{"formula": "SrPd2In", "sg": "P63/mmc, no. 194", "case": "-0.5% uniaxial strain along [11-20]", "xc": "PBEsol", "softest optical mode frequency at q = 0 (negative if unstable) [cm^-1]": 38.47}
{"formula": "LiCd2GaS4", "sg": "I-42m", "xc": "SevenNet-0 (machine-learned potential)", "softest optical mode frequency at q = 0 (negative if unstable) [cm^-1]": 65.94}
{"formula": "TaRhNi4", "sg": "F-43m, no. 216", "case": "+1.5% biaxial strain in the (001) plane, other dimensions held", "xc": "SevenNet-0 (machine-learned potential)", "softest optical mode frequency at q = 0 (negative if unstable) [cm^-1]": -34.24}
{"formula": "Sr2LaNbO6", "sg": "R-3", "case": "on the lattice of Ba2LaNbO6", "xc": "PBEsol", "softest optical mode frequency at q = 0 (negative if unstable) [cm^-1]": 79.18, "orientationally averaged electronic relative permittivity εr,∞": 4.655, "zero-frequency electronic refractive index (directional average)": 2.158, "ne − no": 0.006}
{"formula": "Mg2CoZn2Hg", "sg": "C2/m, no. 12", "xc": "PBEsol", "softest optical mode frequency at q = 0 (negative if unstable) [cm^-1]": 48.11}
{"formula": "BaPd2Cu3", "sg": "P6/mmm, no. 191", "xc": "PBEsol", "softest optical mode frequency at q = 0 (negative if unstable) [cm^-1]": 64.47, "ρph(300 K) in the ab plane [μΩ-cm]": 10.62, "phonon-limited resistivity along the c axis at 300 K [μΩ-cm]": 11.13, "electron-phonon coupling strength λ": 0.209, "electron mean free path λ (300 K) [nm]": 15.15}
{"formula": "Cd2Zn2S3Te", "sg": "R3m, no. 160", "xc": "LDA", "softest optical mode frequency at q = 0 (negative if unstable) [cm^-1]": 22.19}
{"formula": "Ba2SeH2", "sg": "I4/mmm, no. 139", "case": "-1% biaxial strain in the (100) plane", "xc": "r²SCAN", "softest optical mode frequency at q = 0 (negative if unstable) [cm^-1]": 73.76}
{"formula": "Y6In3PN2", "sg": "C2/m, no. 12", "case": "on the lattice of Sc6In3PN2", "xc": "PET-OMat-S (machine-learned potential)", "softest optical mode frequency at q = 0 (negative if unstable) [cm^-1]": 71.60}
{"formula": "Fe2CoGe", "sg": "P4/mmm", "xc": "HSE06", "softest optical mode frequency at q = 0 (negative if unstable) [cm^-1]": 172.8}
{"formula": "Ta5V", "sg": "Cmmm, no. 65", "case": "+0.75% biaxial strain in the (010) plane", "xc": "PBEsol", "softest optical mode frequency at q = 0 (negative if unstable) [cm^-1]": 80.54}
{"formula": "Zn3BeN2O", "sg": "P4/mmm, no. 123", "xc": "PBEsol", "softest optical mode frequency at q = 0 (negative if unstable) [cm^-1]": 94.78}